{"formula": "FeNiSnO4", "sg": "Imma", "case": "Bi substituting for Fe, 1 in 4", "xc": "HSE06", "total magnetic moment per cell [μ_B]": 4.754, "largest local magnetic moment (spin contribution) [μ_B]": 3.662}
{"formula": "Ga₃NAsSb", "sg": "Cm", "xc": "PBEsol", "remark": "without LO-TO splitting", "highest phonon wavenumber at q = 0 (without LO–TO splitting) [cm⁻¹]": 568}